Calculated properties

Crystal  System  Functional  Remark  Adsorption energy E_ads (negative = exothermic) [eV]
EtOH adsorbed on α-quartz SiO2(0001) with 9.7 geminal silanols per nm²  adsorbed without dissociation, 0.70/nm²  ωB97M-V//r²SCAN+rVV10  the same calculation in r2SCAN+rVV10 missed its lab check  -0.61
HfBr4 on mono-Cl-terminated Si(100)-(2×1), both dimer atoms carrying one Cl each  adsorbed without dissociation, 0.85/nm²  ωB97M-V//r²SCAN+rVV10  not checked against measurements; at best metastable, as a reacted form is lower in r2SCAN+rVV10  -0.44